{"formula": "bare buckled-dimer Si(100)-p(2×2) + Cl (1.7 nm⁻²)", "case": "recoil ejection of SiCl from the surface, individual trajectory after a 9.227 eV surface-normal kick toward the vacuum on SiCl as a whole, linked to the slab by 3 Si–Si bonds, its Si located 1.93 Å below the uppermost atom, 1.18 nm² cell at 0 K", "xc": "r²SCAN molecular dynamics", "SiCl height at 122.9 fs relative to its initial position [Å]": 3.55, "SiCl height at 157.04 fs relative to its initial position [Å]": 4.02}